First-principles data

compound & system & method & remark & result \\
\hline
non-crystalline In–Ga–Zn oxide with [In]:[Ga]:[Zn] = 1:4:1 & Ga atom (bonded to 5 O; 3.22 Å from the defect) at interstitial H (charge -1; as H on metal; nearest metals Ga at 1.8 Å, In at 1.9 Å, Ga at 2.2 Å, Ga at 3.2 Å and Ga at 3.3 Å) & HSE06 on r²SCAN geometries & such values missed their lab check; a learned potential made the glass; usually not the lowest form at this charge; includes a lasting rearrangement of the glass & NQCC C_Q for Ga-71 -15.3 MHz \\
amorphous ZrO2 on amorphous Al2O3 & O atom (bonded to 3 Zr at 2.12 to 2.21 Å; 1.9 Å from the defect's centre; 3.3 Å into the amorphous ZrO2 from the interface) at an O vacancy (charge 0; 4.2 Å into the amorphous ZrO2 from the interface) in a stack & HSE06 ΔSCF & atoms' shifts narrowly missed their lab check; one small model of the interface; includes a wider rearrangement of the stack & O 1s binding energy shift relative to the average inside the defect-free amorphous ZrO$_{2}$ -0.68 eV \\